DFT results

| Crystal | Space group | Case | Functional | Result |
|---|---|---|---|---|
| Al5 Ru1 Ti1 | No. 123 | V$_\text{Ti}^{0}$ center, 28-atom simulation cell | HISS | density of states within about 0.4 eV of the Fermi level 0.280 states/eV per atom |
| Nb1 S1 | No. 156 | Re$_\text{Nb}$ center, site fraction 1/18 | HSE06 | density of states within about 0.4 eV of the Fermi level 0.491 states/eV per atom |
| TaIrRhZn | I-4m2 | Ga substituting for Zn, 20% Ga | HSE06 | density of states within about 0.4 eV of the Fermi level 0.240 states/eV per atom |
| Al5 Pd1 Y1 | No. 123 | Ag$_\text{Pd}$ center, site fraction 1/4 | r2SCAN | density of states within about 0.4 eV of the Fermi level 0.295 states/eV per atom |
| La5ZnPb3 | P63/mcm | neutral Pb-on-Zn antisite, 36-atom cell | SG4 | density of states within about 0.4 eV of the Fermi level 1.094 states/eV per atom |
| padmaite (PdBiSe) | - | - | LDA | density of states within about 0.4 eV of the Fermi level 0.421 states/eV per atom |
| Mn2 Ni9 Pd1 | No. 123 | - | LDA | density of states within about 0.4 eV of the Fermi level 1.484 states/eV per atom; spin polarisation near the Fermi level -1.72 %; largest spin moment on one atom 2.843 μB |
| Rh1 Sn1 Zr6 | No. 200 | Au$_\text{Rh}$ center, site fraction 1/4 | AM05 | density of states within about 0.4 eV of the Fermi level 1.086 states/eV per atom |
| rocksalt ScSe | No. 225 | Re$_\text{Sc}$ center, doped with 25% rhenium | HSE06 | density of states within about 0.4 eV of the Fermi level 0.458 states/eV per atom |
| Hf3TaS2Se6 | P2/m | - | OFR2 | density of states within about 0.4 eV of the Fermi level 0.299 states/eV per atom |
| Al1 Ca4 Zn1 | No. 123 | Al$_\text{Ca}^{0}$ center (4-fold site), 24-atom simulation cell | mBEEF | density of states within about 0.4 eV of the Fermi level 0.623 states/eV per atom |
| Mn1 Pt6 Rh1 | No. 139 | Rh$_\text{Pt}^{0}$ center (site 2 of 2), 32-atom simulation cell | PBEsol | density of states within about 0.4 eV of the Fermi level 1.140 states/eV per atom; net spin moment of the cell 0.000 μB; largest spin moment on one atom 3.884 μB |
| Cu1 H6 Sr1 Ti1 | No. 216 | V$_\text{Cu}^{0}$ center, 36-atom simulation cell | LDA | density of states within about 0.4 eV of the Fermi level 0.617 states/eV per atom; spin polarisation near the Fermi level 56.36 %; net spin moment of the cell 3.255 μB; largest spin moment on one atom 0.551 μB |
| Zr3Pd2Zn | P4mm | - | TM | density of states within about 0.4 eV of the Fermi level 0.824 states/eV per atom |
| Nb3 Ni2 | No. 139 | Ni$_\text{Nb}^{0}$ center (14-fold site), 25-atom simulation cell | r2SCAN | density of states within about 0.4 eV of the Fermi level 0.966 states/eV per atom |
| Au1 Ga1 Zr6 | No. 200 | V$_\text{Ga}^{0}$ center, 32-atom simulation cell | HISS | density of states within about 0.4 eV of the Fermi level 0.694 states/eV per atom |